DFT results

* zinc(II) oxide, N–vacancy complex (N_O–V_Zn), charge +1, spin 1, about C1 symmetry, nucleus: Zn with 3 O at 1.93 to 1.96 Å and 1 N at 2.19 Å, 2.19 Å from the atom with the most spin: HSE zinc-67 nuclear quadrupole coupling constant (NQCC) 27.9 MHz, asymmetry parameter of the electric-field-gradient (EFG) tensor 0.26, spin-up minus spin-down electron count in the atom's Voronoi cell 0.051 electrons, site-projected net spin of s character (PAW sphere) 0.008 electrons, site-projected net spin of p character (PAW sphere) 0.018 electrons, integrated d spin density inside the atomic PAW sphere 0.014 electrons
* InGaZnO4 (P2/m), Si on Ga's site next to interstitial O, Ga and Zn ordered in rows, charge 0, spin 1/2, about C1 symmetry, nucleus: Zn with 5 O at 2.00 to 2.28 Å, 2.36 Å from the atom with the most spin: PBEsol on HSE06 geometries (remark: this charge is never the stable one) zinc-67 nuclear quadrupole coupling constant (NQCC) -10.7 MHz, spin-up minus spin-down electron count in the atom's Voronoi cell 0.020 electrons